- clean TiN(100) versus NH2/NH-terminated amorphous Si3N4 (4.3 and 4.3 nm⁻², respectively), initial uptake of bis(ethylcyclopentadienyl)ruthenium after the inhibitor dichlorodimethylsilane (100 Pa; a layer with a one-molecule gap in each cell wherever it stays), precursor at 10 Pa: transition-state theory on optB88-vdW//r2SCAN+rVV10 (no better than guessing on published processes) (remark: r2SCAN+rVV10 missed its lab check on sticking probabilities; first steps on ideal surfaces, not a film's selectivity; one patch of a glass that a learned potential made; the limits are for a further step that takes 1 s or no time; the slab has a lower form; this approach missed its lab check on selectivity; uptake on TiN(100) may be too high) lower-bound log₁₀ uptake-rate ratio, TiN(100)/Si3N4, at 250 °C 13.8, lower-bound log₁₀ uptake-rate ratio, TiN(100)/Si3N4, at 350 °C 11.7, upper limit of lg(R_TiN(100)/R_Si3N4) at T = 250 °C 16.2, upper limit of lg(R_TiN(100)/R_Si3N4) at T = 350 °C 13.7